PBEsol predicts that La2O6W (space group I-42m, #121) (biaxially strained by +1% in the (001) plane) has an E(ε) − E(0) of 1.064 meV per atom and a direction-averaged in-plane stress σip (positive for tension) of 1.176 GPa.